trigonal Mn12 N5 (P-31m) was studied in r²SCAN, where its DOS at the Fermi level equals 0.44 per eV per atom.
Within r²SCAN, La2Nb3Si4 (P21/c) is found to have a DOS at the Fermi level of 0.53 per eV per atom.
Within r²SCAN, LaMgCuAg (F-43m) is found to have a DOS at the Fermi level of 1.07 per eV per atom.
cubic B6 Mn21 Nb2 (Fm-3m) was studied in r²SCAN, where its DOS at the Fermi level equals 0.61 per eV per atom.